Computed values

single Sb atom adsorbed at an A-type, square-microfaceted step of Cu(111)
functional: r2SCAN+rVV10
d_NN(Cu) at the step foot: 2.60 Å
Bader charge at the foot of the step: 0.01 e
absolute value of the Hirshfeld magnetic moment at the step's foot: 0.00 μ_B